Calculated properties

an As dangling bond (backed by two Ga and one As) with S in place of the As near the interface of Al2O3 on As-terminated GaAs(001), 1.2 Å into the GaAs from interface 2, the lower As-terminated (001) face of GaAs against Al2O3 by TASK (remark: one site in one model; shallow levels aren't counted) → stable charge state q at EF = EV (GaAs) 0.00 e, stable charge q at the GaAs conduction-band edge Fermi level position -2 e